## amorphous SiO2 with 4.1 OH per nm², reaction OH* + Si(OH)(OtBu)3 → C12H27O4Si* + H2O (Si(OH)(OtBu)3 = tris(tert-butoxy)(hydroxy)silane), 1.45 nm² cell, gas at 10 Pa
transition-state theory on rev-vdW-DF2//r2SCAN+rVV10 results
remark: this method missed its lab check on sticking probabilities; one patch of a glass that a learned potential made; the slab has a lower form; with estimated vibrations
log10(net TOF / s⁻¹) at 150 °C, without competing reactions: -4.5
log10(net TOF / s⁻¹) at 250 °C, without competing reactions: -3.7
log10(net TOF / s⁻¹) at 350 °C, without competing reactions: -3.6
log10(net TOF / s⁻¹) at 450 °C, without competing reactions: -3.5

## clean (0001) facet of Ru, reaction Ru(EtCp)2 → C14H17Ru* + H* (by C-H scission; Ru(EtCp)2 = bis(ethylcyclopentadienyl)ruthenium) at a full inhibitor layer of benzotriazole (bound by benzotriazole → C6H5N3*; 1.9 per nm²), 1.57 nm² cell, gas at 10 Pa
transition-state theory on r2SCAN+rVV10 results
remark: not checked against measurements; assumes that the H is carried off; with estimated vibrations
log10(net TOF / s⁻¹) at 150 °C, without competing reactions: 4.2
log10(net TOF / s⁻¹) at 250 °C, without competing reactions: 4.1
log10(net TOF / s⁻¹) at 350 °C, without competing reactions: 4.1

## clean TiN(100), reaction W(CO)6 → W(CO)5* + CO* at a full inhibitor layer of butanethiol (bound by BuSH → C4H9S* + ½ H2; 5.6 per nm²), 1.78 nm² cell, gas at 10 Pa
transition-state theory on optB88-vdW//r2SCAN+rVV10 results
remark: not checked against measurements; from a constrained structure, not a true saddle; its electronic state is in doubt; the final products' energy is unknown; the inhibitors move aside, over an unknown barrier; the reference layer relaxed to a lower form; with estimated vibrations
log10(net TOF / s⁻¹) at 150 °C, without competing reactions: -64.1
log10(net TOF / s⁻¹) at 250 °C, without competing reactions: -52.2
log10(net TOF / s⁻¹) at 350 °C, without competing reactions: -44.1

## amorphous HfO2 with 6.7 OH per nm², reaction O-H* + Ru(EtCp)2 → O-Ru(EtCp)* + EtCpH (Ru(EtCp)2 = bis(ethylcyclopentadienyl)ruthenium) at a full inhibitor layer of acetylacetone (enol) (bound by Hacac + OH* → C5H7O2* + H2O; 3.3 per nm²), 1.19 nm² cell, gas at 10 Pa
transition-state theory on HSE06-D3(BJ)//r2SCAN+rVV10 results
remark: not checked against measurements; a higher saddle may lie on the way; a surface atom is drawn up, over an unknown barrier; an unconfirmed saddle; crowded by its periodic images; one patch of a glass that a learned potential made; with estimated vibrations
log10(net TOF / s⁻¹) at 150 °C, without competing reactions: -48.2
log10(net TOF / s⁻¹) at 250 °C, without competing reactions: -39.3
log10(net TOF / s⁻¹) at 350 °C, without competing reactions: -33.3

## clean (110) facet of W, reaction Hf(MeCp)2Me2 → C14H19Hf* + H* (by C-H scission; Hf(MeCp)2Me2 = dimethylbis(methylcyclopentadienyl)hafnium) at a full inhibitor layer of aniline (bound by aniline → C6H6N* + ½ H2; 2.0 per nm²), 1.48 nm² cell, gas at 10 Pa
transition-state theory on rev-vdW-DF2//r2SCAN+rVV10 results
remark: not checked against measurements; an unconfirmed saddle; assumes that the H is carried off; with estimated vibrations
log10(net TOF / s⁻¹) at 150 °C, without competing reactions: 0.3
log10(net TOF / s⁻¹) at 250 °C, without competing reactions: -0.4
log10(net TOF / s⁻¹) at 350 °C, without competing reactions: -0.8

## NH2/NH-terminated amorphous Si3N4 (4.3 NH2/nm², 4.3 NH/nm²), reaction N-H* + Ru(dmpd)2 → N-Ru(dmpd)* + Hdmpd (Ru(dmpd)2 = bis(2,4-dimethylpentadienyl)ruthenium) at a full inhibitor layer of acetylacetone (enol) (bound by Hacac + NH2* → C5H7O2* + NH3; 3.4 per nm²), 1.16 nm² cell, gas at 10 Pa
transition-state theory on rev-vdW-DF2//r2SCAN+rVV10 results
remark: not checked against measurements; from a constrained structure, not a true saddle; its edge-sharing tetrahedra may be unusually reactive; one patch of a glass that a learned potential made; the final products' energy is unknown; the slab has a lower form; with estimated vibrations
log10(net TOF / s⁻¹) at 150 °C, without competing reactions: -109.9
log10(net TOF / s⁻¹) at 250 °C, without competing reactions: -89.3
log10(net TOF / s⁻¹) at 350 °C, without competing reactions: -75.3

## clean (111) facet of Cu, reaction C5H7O2* + H2O → Hacac + OH* at a full inhibitor layer of acetylacetone (enol) (bound by Hacac → C5H7O2* + ½ H2; 2.7 per nm²), 1.48 nm² cell, gas at 10 Pa
transition-state theory on optB88-vdW//r2SCAN+rVV10 results
remark: r2SCAN+rVV10 missed its lab check on layers' densities and losses; an upper limit; from a constrained structure, not a true saddle; includes a rearrangement of the surface; with estimated vibrations
log10(net TOF / s⁻¹) at 150 °C, without competing reactions: -1.7
log10(net TOF / s⁻¹) at 250 °C, without competing reactions: -0.2
log10(net TOF / s⁻¹) at 350 °C, without competing reactions: 0.7
log10(net TOF / s⁻¹) at 450 °C, without competing reactions: 1.4

## OH-terminated amorphous Al2O3 (7.2 OH nm⁻²), reaction MoCl5 → MoCl4* + Cl* at a full inhibitor layer of pyrrole (bound by pyrrole + OH* → C4H4N* + H2O; 2.7 per nm²), 1.11 nm² cell, gas at 10 Pa
transition-state theory on HSE06-D3(BJ)//r2SCAN+rVV10 results
remark: not checked against measurements; its electronic state is in doubt; one patch of a glass that a learned potential made; the product can fall back, so it assumes a further step that takes 1 s; the slab has a lower form; with estimated vibrations
log10(net TOF / s⁻¹) at 250 °C, without competing reactions: -8.9
log10(net TOF / s⁻¹) at 400 °C, without competing reactions: -9.6
log10(net TOF / s⁻¹) at 550 °C, without competing reactions: -10.4

## clean (0001) facet of Co, reaction [C5H14NSi]* + Hf(NMe2)4 → NMe2* + [C5H14NSi]Hf(NMe2)3* (Hf(NMe2)4 = tetrakis(dimethylamido)hafnium) at a full inhibitor layer of (dimethylamino)trimethylsilane (bound by SiMe3(NMe2) → SiC5H14N* + ½ H2; 2.0 per nm²), less one molecule per cell,, 1.47 nm² cell, gas at 10 Pa
transition-state theory on r2SCAN+rVV10 results
remark: not checked against measurements; a structure isn't fully relaxed; from a constrained structure, not a true saddle; the final products' energy is unknown; with estimated vibrations
log10(net TOF / s⁻¹) at 150 °C, without competing reactions: -18.2
log10(net TOF / s⁻¹) at 250 °C, without competing reactions: -15.7
log10(net TOF / s⁻¹) at 350 °C, without competing reactions: -14.0

## clean (110) facet of Mo, reaction Ru(tmm)(CO)3 → Ru(tmm)(CO)2* + CO* (Ru(tmm)(CO)3 = tricarbonyl(trimethylenemethane)ruthenium) at a full inhibitor layer of bis(dimethylamino)dimethylsilane (bound by SiMe2(NMe2)2 → SiC6H17N2* + ½ H2; 2.0 per nm²), less one molecule per cell,, 1.54 nm² cell, gas at 10 Pa
transition-state theory on rev-vdW-DF2//r2SCAN+rVV10 results
remark: not checked against measurements; an unconfirmed saddle; the inhibitors move aside, over an unknown barrier; the product can fall back, so it assumes a further step that takes 1 s; with estimated vibrations
log10(net TOF / s⁻¹) at 150 °C, without competing reactions: -5.0
log10(net TOF / s⁻¹) at 250 °C, without competing reactions: -4.0
log10(net TOF / s⁻¹) at 350 °C, without competing reactions: -3.3

## hydroxylated monoclinic ZrO2(-111), with 4.5 bridging OH per nm², reaction [C4H9O]* + Ru(tmm)(CO)3 → [C4H9O]Ru(tmm)(CO)2* + CO (Ru(tmm)(CO)3 = tricarbonyl(trimethylenemethane)ruthenium) at a full inhibitor layer of butanal (bound by butanal + H* → C4H9O*; 3.0 per nm²), less one molecule per cell,, 1.33 nm² cell, gas at 10 Pa
transition-state theory on optB88-vdW//r2SCAN+rVV10 results
remark: not checked against measurements; an unconfirmed saddle; the separated products may be too high; with estimated vibrations
log10(net TOF / s⁻¹) at 150 °C, without competing reactions: -11.9
log10(net TOF / s⁻¹) at 250 °C, without competing reactions: -9.9
log10(net TOF / s⁻¹) at 350 °C, without competing reactions: -8.5

## clean NiSi(010) (Pnma setting, b the shortest axis), reaction MoCl5 → MoCl4* + Cl* at a full inhibitor layer of (dimethylamino)trimethylsilane (bound by SiMe3(NMe2) → SiC5H14N* + ½ H2; 0.9 per nm²), 1.13 nm² cell, gas at 10 Pa
transition-state theory on r2SCAN+rVV10 results
remark: not checked against measurements; an unconfirmed saddle; other bonds change too; the slab has a lower form; with estimated vibrations
log10(net TOF / s⁻¹) at 250 °C, without competing reactions: 4.1
log10(net TOF / s⁻¹) at 400 °C, without competing reactions: 4.1
log10(net TOF / s⁻¹) at 550 °C, without competing reactions: 4.0